formula	system	theory	remark	ΔE_rel at q = -1, initial geometry q = -2 [eV]	HR factor, q = -1, starting at the q = -2 geometry	ħΩ (charge -1, -1/-2 configuration coordinate) [meV]	ΔE_rel at q = -2, initial geometry q = -1 [eV]	HR factor, q = -2, starting at the q = -1 geometry	ħΩ (charge -2, -1/-2 configuration coordinate) [meV]
beta-Si3N4	V_N–Hf_Si complex, N site in a shell of 3 Si, mean radius 1.74 Å, charge states -1 and -2 with net moments of 0 μB and 1 μB respectively, the -1 state being metastable	DD-r2SCAN	such values missed their lab check	0.69	13	42	0.67	13	41